At the scalar-relativistic r²SCAN level, an isolated pair of neutral Y and Os atoms (lowest electronic state found, spin-unrestricted) shows a S² expectation value at an internuclear distance of 1.4 Å of 0.76, a S² expectation value at an internuclear distance of 1.5 Å of 0.76, a S² expectation value at an internuclear distance of 1.6 Å of 0.76, a S² expectation value at an internuclear distance of 1.8 Å of 0.76 and a S² expectation value at an internuclear distance of 2 Å of 0.81. According to scalar-relativistic r²SCAN, a neutral Ni atom interacting with a neutral Hf atom in vacuum (lowest-energy spin-unrestricted solution found) has a S² expectation value at an internuclear distance of 1.3 Å of 2.23, a S² expectation value at an internuclear distance of 1.4 Å of 2.05, a S² expectation value at an internuclear distance of 1.5 Å of 2.02, a S² expectation value at an internuclear distance of 1.6 Å of 2.02, a S² expectation value at an internuclear distance of 1.8 Å of 2.03 and a S² expectation value at an internuclear distance of 2 Å of 0.78. According to scalar-relativistic r²SCAN, an isolated pair of neutral Zn and As atoms (lowest electronic state found, spin-unrestricted) has a S² expectation value at an internuclear distance of 1.2 Å of 0.75, a S² expectation value at an internuclear distance of 1.3 Å of 0.75, a S² expectation value at an internuclear distance of 1.4 Å of 0.75, a S² expectation value at an internuclear distance of 1.5 Å of 0.76, a S² expectation value at an internuclear distance of 1.6 Å of 0.76 and a S² expectation value at an internuclear distance of 1.8 Å of 0.76. At the scalar-relativistic r²SCAN level, a neutral Ne atom interacting with a neutral Kr atom in vacuum (lowest-energy spin-unrestricted solution found) shows a S² expectation value at an internuclear distance of 0.45 Å of 0.00, a S² expectation value at an internuclear distance of 0.5 Å of 0.00, a S² expectation value at an internuclear distance of 0.6 Å of 0.00, a S² expectation value at an internuclear distance of 0.7 Å of 0.00, a S² expectation value at an internuclear distance of 0.8 Å of 0.00 and a S² expectation value at an internuclear distance of 0.9 Å of 0.00.